{"compound": "AlN", "system": "chromium substitutional on aluminum (Cr_Al), charge 0, spin 3/2, about Cs symmetry, nucleus: Al with 4 N at 1.88 to 1.90 Å, 3.13 Å from the atom with the most spin, mean of 2 alike", "method": "DD-PBE0 on HSE06 geometries", "remark": "the isotropic part lacks core polarization", "a_iso(²⁷Al) [MHz]": 8.89, "axial part b of the aluminum-27 hyperfine interaction (A∥ = A_iso + 2b) [MHz]": 0.80}
{"compound": "alpha-Al2O3", "space_group": "R-3c", "system": "interstitial Ta, charge -1, spin 1, about C1 symmetry, nucleus: Al with 6 O at 1.82 to 1.98 Å, 5.03 Å from the atom with the most spin", "method": "HSE", "remark": "this charge is never the stable one; the ground state is unsure; the isotropic part lacks core polarization", "a_iso(²⁷Al) [MHz]": 9.87, "axial part b of the aluminum-27 hyperfine interaction (A∥ = A_iso + 2b) [MHz]": 0.64}